First-principles data

We ran r2SCAN meta-GGA on TiCo (space group Pm-3m) and found that its density of states N(E) averaged over approximately EF ± 0.2 eV is 0.618 states/eV per atom, its average electron speed at the Fermi level is 4.101 10⁵ m/s, its electron spin polarization in an energy window around EF is 66.02 % and its maximum spin magnetic moment on a single atom is 1.379 μ_B.
When Pd₂LaGe₂ (space group I4/mmm) is calculated with MS2, the density of states N(E) averaged over approximately EF ± 0.2 eV is 0.531 states/eV per atom.
We ran DFT (PBE) on Pt₂GeSi (space group Pmc2₁) (ε_[001] = -1.2%, uniaxial) and found that its density of states N(E) averaged over approximately EF ± 0.2 eV is 0.238 states/eV per atom.
When Zr2WPtSi4 (space group Pm) is calculated with DFT (PBE), the density of states N(E) averaged over approximately EF ± 0.2 eV is 0.398 states/eV per atom.
We ran PW91 on ZrHf₃CN₃ (space group Pmm2) and found that its density of states N(E) averaged over approximately EF ± 0.2 eV is 0.290 states/eV per atom.
When SnAlTi₂ (space group P6₃/mmc) is calculated with rSCAN, the density of states N(E) averaged over approximately EF ± 0.2 eV is 0.829 states/eV per atom.
We ran r2SCAN meta-GGA on CoPt (space group Pm-3m) and found that its density of states N(E) averaged over approximately EF ± 0.2 eV is 0.789 states/eV per atom, its average electron speed at the Fermi level is 4.637 10⁵ m/s, its electron spin polarization in an energy window around EF is -79.25 % and its maximum spin magnetic moment on a single atom is 2.184 μ_B. As measured, CoPt (CuAuI type, P4/mmm) has an ordered moment of 1.6 μB (for Co, atomically ordered).
When Zr4CoAu (space group I422) is calculated with rev-vdW-DF2, the density of states N(E) averaged over approximately EF ± 0.2 eV is 1.275 states/eV per atom.
We ran DFT (PBE) on PdPtV₆ (space group P4/mmm) (+1% biaxial (001) strain at constant perpendicular cell length) and found that its density of states N(E) averaged over approximately EF ± 0.2 eV is 1.346 states/eV per atom, its energy relative to the unstrained structure is 3.570 meV/atom and its average in-plane normal stress (+ tensile, − compressive) is 4.173 GPa.
When ZnNa₂Ge (space group Cmcm) (sheared by +3.6% between the [010] and [100] axes) is calculated with WC (remark: doubtful), the density of states N(E) averaged over approximately EF ± 0.2 eV is 0.088 states/eV per atom.
When Al₇Pt (space group R3̄m) is calculated with DFT (PBE), the density of states N(E) averaged over approximately EF ± 0.2 eV is 0.366 states/eV per atom.
When 4H hexagonal metallic silver is calculated with SCC-DFTB (tight binding), the density of states N(E) averaged over approximately EF ± 0.2 eV is 0.339 states/eV per atom and the average electron speed at the Fermi level is 11.52 10⁵ m/s.
When Bi₂In₂Ni (space group I4mm) is calculated with DFT-LDA, the density of states N(E) averaged over approximately EF ± 0.2 eV is 0.536 states/eV per atom.
We ran rev-vdW-DF2 on MoReSe4 (space group Cm) (on the lattice of MoReS4) and found that its density of states N(E) averaged over approximately EF ± 0.2 eV is 0.363 states/eV per atom.
We ran DFT (PBE) on Ir₃CeB₂ (space group P6/mmm) (same cell size and shape as LuIr₃B₂) (remark: doubtful) and found that its density of states N(E) averaged over approximately EF ± 0.2 eV is 0.680 states/eV per atom.
When GaReBe₄ (space group F4̄3m) (ε_[111] = +1%, uniaxial) is calculated with DFT (PBE), the density of states N(E) averaged over approximately EF ± 0.2 eV is 0.534 states/eV per atom.
We ran r2SCAN meta-GGA on TaNb2N3 (space group P-3m1) (at 7.5 GPa) and found that its density of states N(E) averaged over approximately EF ± 0.2 eV is 0.422 states/eV per atom.
We ran AM05 on B32 CdLi and found that its density of states N(E) averaged over approximately EF ± 0.2 eV is 0.326 states/eV per atom, its average electron speed at the Fermi level is 10.41 10⁵ m/s, its Hill shear modulus is 18.20 GPa, its isotropic Young's modulus in the Voigt–Reuss–Hill (VRH) scheme is 47.53 GPa, its elastic modulus C11 is 47.58 GPa and its elastic modulus C12 is 37.32 GPa.
We ran vdW-DF-cx on α-Sr2VO4 (space group I4/mmm) (+1.5% biaxial strain in the (110) plane) and found that its density of states N(E) averaged over approximately EF ± 0.2 eV is 0.315 states/eV per atom, its electron spin polarization in an energy window around EF is 83.39 % and its maximum spin magnetic moment on a single atom is 0.762 μ_B.
When iridium ditelluride (space group C2/m) ((001)-plane biaxial strain: +1%) is calculated with DFT (PBEsol), the density of states N(E) averaged over approximately EF ± 0.2 eV is 0.194 states/eV per atom, the energy relative to the unstrained structure is 2.872 meV/atom and the average in-plane normal stress (+ tensile, − compressive) is 1.958 GPa.
When AgNb (space group P4/mmm) is calculated with DFT (PBEsol), the density of states N(E) averaged over approximately EF ± 0.2 eV is 0.984 states/eV per atom and the average electron speed at the Fermi level is 5.139 10⁵ m/s.
We ran r2SCAN meta-GGA on bct elemental tin (space group I4/mmm) and found that its density of states N(E) averaged over approximately EF ± 0.2 eV is 0.516 states/eV per atom, its average electron speed at the Fermi level is 15.71 10⁵ m/s, its Hill shear modulus is 10.94 GPa, its isotropic Young's modulus in the Voigt–Reuss–Hill (VRH) scheme is 30.63 GPa, its elastic modulus C11 is 60.44 GPa and its elastic modulus C12 is 39.40 GPa. As measured, Sn (I41/amd) has a Young's modulus of 44.3 GPa (298 K). As measured, Sn (β, I41/amd) has a shear modulus of 18 GPa.
When CoNiSi4 (space group R-3m) (+1% biaxial strain in the (0001) plane) is calculated with vdW-DF-cx, the density of states N(E) averaged over approximately EF ± 0.2 eV is 0.202 states/eV per atom, the energy relative to the unstrained structure is 2.644 meV/atom and the average in-plane normal stress (+ tensile, − compressive) is 3.235 GPa.
When Al₂AgTi (space group R3m) is calculated with DFT-LDA, the density of states N(E) averaged over approximately EF ± 0.2 eV is 0.686 states/eV per atom and the average electron speed at the Fermi level is 2.923 10⁵ m/s.